Calculated properties

| compound | symmetry | case | functional | remark | result |
|---|---|---|---|---|---|
| Al3 As2 Sb1 | P3m1 | (10-10) biaxial strain, ε = +0.5% | PET-OMat-S (machine-learned potential) | - | strain energy per atom 0.495 meV atom⁻¹; mean in-plane stress (negative in compression) 0.611 GPa |
| Fe1 Mn1 O6 Sr2 | P4/mmm | (100) biaxial strain, ε = +1.6% | MACE-MPA-0 (machine-learned potential) | - | strain energy per atom 5.010 meV atom⁻¹; mean in-plane stress (negative in compression) 4.122 GPa |
| AgIn | R-3m | +1% biaxial strain in the (0001) plane | PET-MAD-S 1.6 (machine-learned potential) | - | strain energy per atom 0.798 meV atom⁻¹; mean in-plane stress (negative in compression) 0.610 GPa |
| Bi1 In2 Sb1 Te6 | R3m | (001) biaxial strain, ε = -2% | PBE+D3(BJ) | - | strain energy per atom 5.028 meV atom⁻¹; mean in-plane stress (negative in compression) -1.308 GPa |
| Mg1 O4 Si1 Zn1 | I2_12_12_1 | +1% uniaxial strain parallel to [010] | MACE-MPA-0 (machine-learned potential) | - | strain energy per atom 0.216 meV atom⁻¹; uniaxial normal stress (compression negative) 0.600 GPa |
| BST 50/50 | P4/mmm | (100) biaxial strain, ε = +0.75% | PET-OMat-S (machine-learned potential) | - | strain energy per atom 1.384 meV atom⁻¹; mean in-plane stress (negative in compression) 2.296 GPa |
| MgSc2Ga2 | P4/mbm | +1.5% biaxial strain in the (001) plane, other dimensions held | PET-OMat-S (machine-learned potential) | doubtful: it relaxed to a cell whose proportions differ from the given one's by over 8% | strain energy per atom 4.090 meV atom⁻¹; mean in-plane stress (negative in compression) 2.123 GPa |
| C4 Ge2 Si5 Sn1 | P3m1 | +2.4% uniaxial strain parallel to [1-100] | GGA-PBE | doubtful | strain energy per atom 3.784 meV atom⁻¹ |
| Al5 As2 P3 | R3m | (0001) biaxial strain, ε = +1.5% | PET-MAD-S 1.6 (machine-learned potential) | - | strain energy per atom 5.079 meV atom⁻¹; mean in-plane stress (negative in compression) 2.446 GPa |
| Mg1 O8 Sn7 | I4mm | [100], [001] shear strain component = +5.4% | MACE-MPA-0+D3(BJ) (machine-learned potential) | - | strain energy per atom 2.848 meV atom⁻¹; tangential stress 0.807 GPa |
| Al7 In1 N4 P4 | Cm | (010) plane strained biaxially by +3%, remaining dimensions unchanged | DFT-LDA | - | strain energy per atom 24.27 meV atom⁻¹; mean in-plane stress (negative in compression) 8.168 GPa |
| niobium diantimonide | C2/m | (010) biaxial strain, ε = -0.8% | MACE-MPA-0 (machine-learned potential) | - | strain energy per atom 1.754 meV atom⁻¹; mean in-plane stress (negative in compression) -1.567 GPa |
| Na2 Nb1 O6 Ta1 | R3 | [1-100], [0001] shear strain component = +0.75% | MACE-MPA-0+D3(BJ) (machine-learned potential) | - | strain energy per atom 0.069 meV atom⁻¹; tangential stress 0.223 GPa |
| L12 AgAu3 | - | (001) plane strained biaxially by +1.5%, remaining dimensions unchanged | EAM (force field) | - | strain energy per atom 7.149 meV atom⁻¹; mean in-plane stress (negative in compression) 4.328 GPa |
| NaH2AlCO5 | Imma | +2% axial strain along [001] at fixed cross-section | PET-OMat-S (machine-learned potential) | - | strain energy per atom 1.070 meV atom⁻¹; uniaxial normal stress (compression negative) 1.679 GPa |
| Pb10 S9 Se1 | C2/m | +4.5% axial strain along [001] at fixed cross-section | GGA-PBEsol | - | strain energy per atom 14.98 meV atom⁻¹; uniaxial normal stress (compression negative) 4.014 GPa |